crystal  space group  case  method  remark  result
calcium gold aluminum germanide CaAuAl4Ge2  R-3m  neutral Va_Ge, simulation box of 32 atoms  r2SCAN  -  density of states within about 0.4 eV of the Fermi energy 0.184 states/eV per atom
Sr2ScRuO6  R-3  neutral Li interstitial, 30-atom cell, from the pure elements  HSE06  not the ground state; doubtful: it includes the strain energy of another functional's geometry  formation energy E_f -0.21 eV
Ti2Pt3  Cmcm  (001) surface, 4.6 Å film  PBEsol  -  density of states within about 0.2 eV of the Fermi energy 0.818 states/eV per atom
HfZrV4  F-43m  -  HSEsol+SOC  -  density of states within about 0.4 eV of the Fermi energy 1.631 states/eV per atom
Ca2In8Sn  Cmmm  -  r²SCAN+SOC  -  density of states within about 0.4 eV of the Fermi energy 0.459 states/eV per atom
pyrite-type PtP2  Pa-3  As_P, 1 out of 32  r2SCAN  -  substitution energy 0.45 eV
rubidium palladium hydride Rb2PdH4  P42/mnm  (100) surface plane, thickness t = 8.7 Å  r2SCAN  -  surface formation energy 0.21 J/m^2
Mg13Mn intermetallic  C2/m  (010) surface plane, thickness t = 8.7 Å  r2SCAN  not the ground state; doubtful  spin polarisation of the electronic states near the Fermi level -2.61 %
Cs2KRhCl6  Fm-3m  neutral Cs-on-K antisite, 40-atom cell, from the pure elements  r²SCAN+D3(BJ)  -  formation energy E_f 0.72 eV
MgZnGa2Al2O8  Imm2  -  PBEsol  -  bulk modulus 189 GPa
BaSnNb2O8  P-1  neutral Nb vacancy, 36-atom cell, from the pure elements  MACE-MPA-0 (machine-learned potential)  -  formation energy E_f 11.87 eV
indium aluminum nitride InAl2N3  Cc  neutral Va_N (site 1 of 3), pure-element reservoirs, 36-atom supercell  PBEsol  -  formation energy E_f 3.33 eV
Cr2Mn  -  (0001) film, about 12 Å thick ({111} on the underlying cubic axes), with W for the outermost Cr  MS1  doubtful  net spin moment 0.29 Bohr magnetons per atom
MgCd3ZnS3Se2  Cm  -  HSE06  -  mean nearest-neighbour (NN) distance of cadmium for a coordination number of 4 2.580 Å; mean nearest-neighbour (NN) distance of magnesium for a coordination number of 4 2.533 Å
Cs2LiFeCl6  -  (110) film, about 14 Å thick, with F for the outermost Cl  HISS  -  net spin moment 0.50 Bohr magnetons per atom
Ga2Al5GeSb8  C2  pair in the far arrangement  r2SCAN  doubtful  pair interaction energy (negative = attractive) -0.053 eV